SiO2 (I41/amd) / r2SCAN+D4 (remark: doubtful: it includes the strain energy of another functional's geometry) / total energy with respect to the rutile-type structure: 80.55 meV per atom
tetragonal germanium oxide (GeO2) (#141) / revPBE+D3(BJ) / total energy with respect to the rutile-type structure: 87.28 meV per atom
fluorite-type SnO2 (Fm-3m) / rigid-ion Morse (force field) / total energy with respect to the rutile-type structure: 312.0 meV per atom